Calculated properties

## Si(001)-(2×1):H surface, apart from the reacting sites, reaction AsH3(g) → AsH2* + H* (dissociative adsorption; AsH2 goes to the Si atom and H to the Ge atom) at the two atoms of one dimer (bare Si and bare Ge), 2.36 nm² cell
r2SCAN+rVV10 results
length of the newly formed As-Si bond in the product: 2.38 angstrom
length of the newly formed H-Ge bond in the product: 1.54 angstrom